DFT results

Calculations on W₂Ti₂Si₃Ge (Pmm2, No. 25) with PET-OMat-S (machine-learned potential) yield an E_form of -0.25 eV per atom. Calculations on cubic tripotassium antimonide (pressure: 3 GPa) with LDA (remark: without LO-TO splitting) yield a highest Γ-point phonon frequency of 143 cm^-1.